- trigonal Ta4Nb2C3 [P3m1, trigonal], neutral vacancy on the Nb sublattice (site 2 of 2), 36-atom cell, from the pure elements: DFT-r2SCAN ΔE_f 5.07 eV
- La2FeAlO6 [R-3]: DFT-HSE06 (remark: not the ground state) calculated largest E_g near the Fermi energy 3.696 eV, calculated HOMO-LUMO energy gap ΔE_HL 3.696 eV, maximum local spin moment 4.159 Bohr magnetons
- Mo2SSe2Te, Se-site P (site 2 of 2) in a sheet, 1 in 12: r²SCAN+D3(BJ)-ATM (remark: doubtful) EA 4.65 eV
- orthorhombic Pd2Au2Zn [Fmmm, orthorhombic]: PET-OMAD-S (machine-learned potential) bulk modulus 167 GPa
- monoclinic Se36S17I [C2, monoclinic]: r²SCAN+rVV10 maximum local spin moment 0.186 Bohr magnetons
- rhombohedral KAgF6 [R-3m, rhombohedral], (11-20) surface plane, 7.7 Å film: HSEsol ionization energy 11.50 eV
- tetragonal SrCu2AsSb [P4/nmm, tetragonal], (100) surface plane, 8.8 Å film: DFT-r2SCAN calculated band-gap energy 0.00 eV
- hexagonal RuIr [P-6m2, hexagonal], Ir-site Ni (next to 12 Ir), 25% Ni: HSE12s mean density of states in a window of roughly ±0.4 eV centred on E_F 0.683 states/eV per atom
- cubic Ca6GeO8 [Fm-3m, cubic], neutral Ge interstitial, 30-atom cell: DFT (LDA) cell spin magnetic moment 0.002 Bohr magnetons, maximum local spin moment 0.001 Bohr magnetons
- monoclinic CoNi2Sn4 [C2/m, monoclinic]: SevenNet-0 (machine-learned potential) G_H 24.33 GPa, VRH-averaged elastic modulus E 67.82 GPa, Poisson's ratio (Voigt–Reuss–Hill average) 0.394, polycrystalline longitudinal elastic wave velocity v_l 4.048 km/s, v_t (polycrystal) 1.693 km/s, elastic Debye temperature θ_D 216.8 K
- monoclinic BaAgAsTe3 [P21/m, monoclinic]: DFT-r2SCAN a 8.843 Å, cell length b 4.442 Å, c-axis lattice parameter 10.05 Å
- monoclinic Al5P2As3 [C2, monoclinic], (100) surface plane, 8.8 Å film: BEEF-vdW (remark: doubtful: it includes the strain energy of another functional's geometry) γ_surf 1.54 J m-2